Computed values

r²SCAN+SOC run on SrPdP (strontium palladium phosphide) (space group P6_3/mmc) finished: formation energy = -1.12 eV/atom
SevenNet-l3i5 (machine-learned potential) run on intermetallic Ta3Nb2Zn (space group P4/mmm) finished: shear modulus (Hill average) = 26.65 GPa, Young's modulus (Hill average) = 76.12 GPa, elastic constant C11 = 210.1 GPa, elastic constant C12 = 163.8 GPa, elastic constant C13 = 163.0 GPa, elastic constant C33 = 193.4 GPa
DFT-HSE06 run on Cr7Ge (space group Pm-3), +1% biaxial strain in the (001) plane (remark: without LO-TO splitting) finished: highest zone-center phonon = 337 cm-1
PET-OMAD-S (machine-learned potential) run on BaCu2S2 (barium copper sulfide) (space group I4_1/amd), (001)-plane biaxial strain: -3% finished: energy relative to the unstrained cell = 10.18 meV/atom, mean in-plane stress, positive in tension = -2.466 GPa
MACE-MPA-0 (machine-learned potential) run on TaNiSi (tantalum nickel silicide) (space group F-43m), (001)-plane biaxial strain: -2% (remark: without LO-TO splitting) finished: highest zone-center phonon = 328 cm-1
PET-MAD-S 1.6 (machine-learned potential) run on In3AsSb2 (space group P-3m1) finished: volume = 26.4 Å³/atom
DFT-PBEsol run on Zr2Ge (zirconium germanide) (space group I4/mcm) (remark: doubtful: two programs disagree under PBEsol) finished: resistivity at 300 K = 20.2 μΩ cm
DFT-r2SCAN run on RaSnF6 (radium tin fluoride) (space group R-3) finished: lattice constant a = 7.539 Å, lattice constant c = 7.532 Å, density = 6.165 g/cm³, mean distance to the nearest neighbour = 2.087 Å, mean distance from F to its nearest neighbour = 1.975 Å
DFT-r2SCAN run on 2H-AuAlO2 (space group P63/mmc) finished: mean lattice thermal conductivity at 300 K = 38.37 W/(m K), lattice thermal conductivity across the c axis at 300 K = 40.78 W/(m K), lattice thermal conductivity along the c axis at 300 K = 33.56 W/(m K), mean lattice thermal conductivity at 300 K with a single isotope of each element = 38.41 W/(m K)
DFT-PBEsol run on Be2Sn2PAs3 (space group C2), (001)-plane biaxial strain: +1.5% (remark: without LO-TO splitting) finished: highest zone-center phonon = 539 cm-1
MACE-MPA-0 (machine-learned potential) run on In2SeBr2Cl2 (space group Fmmm) finished: transverse speed of sound in a polycrystal = 1.273 km/s, elastic Debye temperature = 130.7 K
AM05 run on Ta2Nb4Mo3W3 (space group I4/mmm) finished: density of states within about 0.4 eV of the Fermi level = 0.715 states/eV per atom, energy of mixing from TaNb2Mo3 and TaNb2W3 in the P4/mmm structure = 0.680 meV/atom